Computed values

Calculations on a neutral Si vacancy (next to 4 Si, 4 Ta and 4 Ti) in TaTi2Si3 [P2/m] (36-atom cell) with PBEsol yield a N(E) within ~0.4 eV of E_F of 0.626 states/eV per atom. Calculations on monoclinic hafnium oxide(110) surface [P21/c, No. 14] (10.8 Å thick film) with r2SCAN+D3(BJ) yield an E_vac − E_VBM of 6.11 eV. With PBEsol, we obtain for LaYAg2 [Fm-3m, No. 225] a ΔE_f of -0.27 eV per atom. Calculations on Ti3C2O(010) surface [C2/m, No. 12] (4.5 Å thick film) with r2SCAN yield a γ_surf of 2.75 J m⁻². Calculations on CSiGe2 [Pmn21, No. 31] with PBEsol yield a theoretical band-gap energy of 0.00 eV. Calculations on Cl substituting for S in Zn4O3S [I-42m] (1 in 4) with r2SCAN yield an a of 4.812 Å, a cell length c of 9.423 Å, an average distance from the impurity site to the 4 nearest atoms of 2.433 Å and a volume change per atom of 1.216 %. With PBEsol, we obtain for Ta12Cr(10-11) surface [R-3m, No. 166] (9.2 Å thick film) a N(E) within ~0.2 eV of E_F of 1.170 states/eV per atom. With r2SCAN+SOC, we obtain for Hf substituting for Zr (13-fold site) in Co2Zr3Si4 [C2/m] (1 in 9) a substitution energy E_sub of 0.12 eV.